Computed values

r²SCAN run on rhombohedral Mg2LuSbO6 (R-3, rhombohedral) finished: G-modulus = 90 GPa, E = 225 GPa
r2SCAN with independent particles and HSE06's gap, where absorption reaches 1 per μm run on triclinic Mo16RuMg7O56 (P1, triclinic), gap: HSE06, wavelength: 589, thickness: 500 (remark: by direct transitions alone, 0.13 eV above the indirect gap) finished: photon energy at α = 1 × 10⁴ cm⁻¹ = 2.45 eV
r²SCAN run on monoclinic Nb4TaS4 (Pm, monoclinic) finished: formation energy = -0.9 eV/atom
r²SCAN run on Ti2AlC (R-3m) finished: atomic volume = 14 Å^3/atom
r2SCAN+rVV10 run on cubic Bi15RuSc32Sb16 (Pm-3m, cubic) finished: net magnetic moment μ = 0.0 μB/atom
HSE06+D3 run on ZnAlAsSe (R3m) finished: calculated E_g = 2.6 eV
r²SCAN run on Ti9N10 (R-3m) finished: formation energy = -1.8 eV/atom
the study of a defect in HSE06 (with r2SCAN's lattice and size correction) run on rhombohedral ScKSe2 (R-3m, rhombohedral), As replacing Se finished: E_C − E_D (HSE06) = 1.65 eV, HSE06 defect acceptor level above the VBM = 0.70 eV